DFT results

We ran DFT-PBEsol on SrCaGa2H2F8 (I4/mmm) (-2% biaxial strain in the (100) plane) and found that its average of the two in-plane principal stresses (tension taken as positive) is -3.821 GPa.